Simulation summary

With r2SCAN, we obtain for sodium lithium palladium oxide (Na2Li2PdO4) [C2/m] a computed E_gap of 1.3 eV.
Calculations on cesium gold uranium sulfide (CsAuUS3) [Cmcm] with r²SCAN+rVV10 yield an electron effective mass for density of states calculations of 3.5 m_e, an effective density of states in the conduction band at 300 K of 1.6e+20 per cm³, a spacing of the two lowest conduction bands in the spin channel of the CBM of 0.00 eV, a separation between the spin-up and spin-down conduction band minima of 0.89 eV, a hole effective mass mp* of 5.7 m_e and a density of states effective mass of holes of 3.9 m_e.
Calculations on Sn5PTe4 [Imm2] with r²SCAN+rVV10 yield a density of states at the Fermi level of 0.37 per eV per atom.
Calculations on Sc6Ge2BiSe3 [C2/m] with r2SCAN yield a Sc-3d N(EF) per eV per Sc atom of 0.37, a Ge-4s N(EF) per eV per Ge atom of 0.001, a Ge-4p N(EF) per eV per Ge atom of 0.070, a Bi-6s N(EF) per eV per Bi atom of 0.001, a Bi-6p N(EF) per eV per Bi atom of 0.10 and a Se-4p N(EF) per eV per Se atom of 0.040.
Calculations on sodium calcium neptunium telluride (Na2CaNpTe4) [P2/m] with HSE06 yield a computed E_gap of 1.2 eV.
With HSE06, we obtain for nickel palladium telluride (Ni2PdTe4) [Fd-3m] a max abs(m) in Ni atomic spheres of 0.68 Bohr magnetons and a max abs(m) in Pd atomic spheres of 0.17 Bohr magnetons.
Calculations on the Sc-Ru-Ag compound Sc3RuAg2 [P4/mmm] with r2SCAN yield a reflectivity (450 nm) of 39 %, a reflectivity (550 nm) of 45 %, a reflectivity (633 nm) of 50 % and a reflectivity (650 nm) of 50 %.
With r2SCAN, we obtain for ThCr2Si2-type YbIr2Si2 a density of states at the Fermi level of 0.62 per eV per atom.
With r2SCAN, we obtain for LaPt3In3 [P63/m] an avg. Bader charge (La) of 1.73 e, an avg. Bader charge (Pt) of -1.14 e and an avg. Bader charge (In) of 0.57 e.
Calculations on NaBaScF6 [P-31c] with r²SCAN + spin-orbit coupling yield a spin-splitting energy ΔE (VB) of 0.00 meV, a linear spin-splitting coefficient for holes of 0.00 eV Å, a spin splitting ΔCB of 0.00 meV and a CB spin-splitting coefficient α of 0.00 eV Å.
Calculations on thallium manganese gold sulfide (TlMnAuS2) [Cmme] with r2SCAN yield a magnitude of the Mn spin magnetic moment with spin-orbit coupling of 4.00 Bohr magnetons.
With r2SCAN, we obtain for Ba4SrInAl5 [P-6m2] a Ba 5p orbital occupancy per atom of 6.0, a Ba 5p-band center vs. EF (occupied states) of -14.11 eV, an In 5s orbital occupancy per atom of 1.6, an In 5s-band center vs. EF (occupied states) of -4.75 eV, an In 5p orbital occupancy per atom of 3.5 and an In 5p-band center vs. EF (occupied states) of -0.54 eV.
Calculations on calcium nickel aluminum arsenide (Ca2Ni3AlAs4) [P-4m2] with r2SCAN yield a NN Ni–As separation of 2.37 Å, a NN Al–As separation of 2.52 Å and a NN Ca–Ni separation of 3.12 Å.
With r2SCAN, we obtain for the V-Ga-Al compound VGa2Al [I-4m2] a real part of the dielectric function at 633 nm of 20 and an Im(ε) at 633 nm of 22.
With r²SCAN+rVV10, we obtain for C17H15N3O3 [Cc] a NN C–H separation of 1.08 Å, a NN O–N separation of 1.22 Å, a NN C–O separation of 1.23 Å, a NN C–N separation of 1.29 Å, a shortest N–N distance of 1.36 Å and a shortest C–C distance of 1.38 Å.
Calculations on ruthenium nitride (RuN2) [Pnnm] with r2SCAN yield an EFG tensor eigenvalue Vzz for Ru of 18.5 ×10²¹ V/m², an EFG asymmetry parameter η at the Ru site of 0.77, an absolute value of the nuclear quadrupole coupling constant of ruthenium of 206 MHz, a highest NQR transition frequency for Ru of 56.6 MHz, an EFG tensor eigenvalue Vzz for N of -3.92 ×10²¹ V/m² and an EFG asymmetry parameter η at the N site of 0.90.